Calculated properties

Q: What does vdW-DF3-opt2 give for Sc$_4$Au$_6$CuAg (I4mm)?
A: The electronic DOS in a window of about ±0.4 eV centered on the Fermi energy is 0.360 states/eV per atom.